Simulation summary

trigonal Ti<sub>3</sub>Hf<sub>3</sub>C<sub>2</sub>N<sub>4</sub> (P3m1, no. 156), substitutional molybdenum impurity at the hafnium site (Mo<sub>Hf</sub>) (site 2 of 3), 1 in 12 by r²SCAN+SOC → density of states within about 0.4 eV of the Fermi level 0.293 states/eV per atom
cubic Hg<sub>4</sub>Po<sub>3</sub>Te (Pm-3m, no. 221) by HSE → density of states within about 0.4 eV of the Fermi level 0.462 states/eV per atom, energy of mixing from HgPo and HgTe in the Fm-3m structure 3.754 meV/atom
tetragonal AlYLa<sub>14</sub> (P4/mmm, no. 123), neutral lanthanum vacancy (V<sub>La</sub>) (site 4 of 5), 32-atom cell by HSE → density of states within about 0.4 eV of the Fermi level 1.210 states/eV per atom
monoclinic Ti<sub>7</sub>TaN<sub>4</sub> (C2/m, no. 12), far pair by HSE → density of states within about 0.4 eV of the Fermi level 0.350 states/eV per atom
Pd6CuAs (C2/m), Zn substituting for Cu, 1 in 4 by BEEF-vdW → density of states within about 0.4 eV of the Fermi level 0.691 states/eV per atom
trigonal GaFe<sub>2</sub>Sr<sub>3</sub>O<sub>9</sub> (P-3m1, no. 164), neutral oxygen vacancy (V<sub>O</sub>) (next to 2 Fe), 45-atom cell by HSE → density of states within about 0.4 eV of the Fermi level 0.066 states/eV per atom, spin polarisation near the Fermi level 95.86 %, net spin moment of the cell 23 μB, largest spin moment on one atom 3.469 μB
monoclinic W<sub>5</sub>Ta<sub>2</sub> (C2/m, no. 12) by AM05 → density of states within about 0.4 eV of the Fermi level 0.432 states/eV per atom
triclinic Al<sub>2</sub>Mn<sub>3</sub>Si<sub>3</sub> (P-1, no. 2), substitutional antimony impurity at the silicon site (Sb<sub>Si</sub>) (next to 1 Al and 6 Mn), 1 in 12 by GGA-PBEsol → density of states within about 0.4 eV of the Fermi level 0.597 states/eV per atom, spin polarisation near the Fermi level -45.64 %, net spin moment of the cell 10.11 μB, largest spin moment on one atom 1.086 μB
Pd2Al (Pnma), Li substituting for Al, 1 in 8 by r²SCAN → density of states within about 0.4 eV of the Fermi level 0.334 states/eV per atom
trigonal Pd<sub>6</sub>Ca<sub>2</sub>Ge<sub>3</sub> (P31m, no. 157), neutral palladium-on-germanium antisite defect (Pd<sub>Ge</sub>), 33-atom cell by GGA-PBEsol → density of states within about 0.4 eV of the Fermi level 0.470 states/eV per atom
CeNiB4 (I4/mmm), neutral Ni-on-B antisite (3-fold site), 24-atom cell by mBEEF → density of states within about 0.4 eV of the Fermi level 0.947 states/eV per atom
tetragonal Pd<sub>3</sub>TiSr<sub>2</sub>As<sub>4</sub> (P-4m2, no. 115), substitutional barium impurity at the strontium site (Ba<sub>Sr</sub>), 25% Ba by GGA-PBEsol → density of states within about 0.4 eV of the Fermi level 0.502 states/eV per atom
V6GeSb (Pm-3), Si substituting for Ge, 1 in 4 by GGA-PBEsol → density of states within about 0.4 eV of the Fermi level 1.126 states/eV per atom
trigonal Ru<sub>2</sub>Ba<sub>3</sub>LiO<sub>9</sub> (P-3m1, no. 164) by AM05 → density of states within about 0.4 eV of the Fermi level 0.628 states/eV per atom
Zr6RhSb2 (P31m), neutral H interstitial, 27-atom cell by r²SCAN+SOC → density of states within about 0.4 eV of the Fermi level 0.695 states/eV per atom
trigonal Zn<sub>2</sub>Cu<sub>2</sub>Ca<sub>3</sub>Sb<sub>4</sub> (P-3m1, no. 164) by r²SCAN → density of states within about 0.4 eV of the Fermi level 0.068 states/eV per atom
tetragonal In<sub>8</sub>Mg (I4/mmm, no. 139) by WC (remark: doubtful) → density of states within about 0.4 eV of the Fermi level 0.460 states/eV per atom
rhombohedral Cu<sub>5</sub>Ag<sub>2</sub>Ni (R3m, no. 160) by r²SCAN → density of states within about 0.4 eV of the Fermi level 0.429 states/eV per atom, spin polarisation near the Fermi level -23.95 %, largest spin moment on one atom 0.383 μB
Ta3Mo2 (I4/mmm) by GGA-PBEsol → density of states within about 0.4 eV of the Fermi level 0.879 states/eV per atom
tetragonal RhFeTa<sub>4</sub> (P4/mcc, no. 124) by r²SCAN-L → density of states within about 0.4 eV of the Fermi level 0.944 states/eV per atom
tetragonal Ni<sub>2</sub>Pd<sub>9</sub>Te (P4/mmm, no. 123) by SOGGA11 → density of states within about 0.4 eV of the Fermi level 1.416 states/eV per atom, spin polarisation near the Fermi level -29.01 %, largest spin moment on one atom 0.729 μB
monoclinic Sc<sub>5</sub>GeSe<sub>2</sub>S<sub>3</sub> (C2/m, no. 12) by r²SCAN+SOC → density of states within about 0.4 eV of the Fermi level 0.230 states/eV per atom, energy of mixing from Sc5GeSe5 and Sc5GeS5 in the C2/m structure 12.62 meV/atom
Zr2Cu2Ga3 (P21/m), neutral Ga-on-Zr antisite (9-fold site), 28-atom cell by HSE → density of states within about 0.4 eV of the Fermi level 0.298 states/eV per atom
hexagonal Au<sub>3</sub>Pt (P-6m2, no. 187), substitutional silver impurity at the platinum site (Ag<sub>Pt</sub>), 1 in 9 by HSE (remark: doubtful) → density of states within about 0.4 eV of the Fermi level 0.351 states/eV per atom